Simulation summary

- monoclinic ordered Hf₀.₅Zr₀.₅Mo₂O₈ (#5): DFT (PBEsol) enthalpy of mixing ΔH_mix from the C2/c end members HfMo₂O₈ and ZrMo₂O₈ 0.116 meV/atom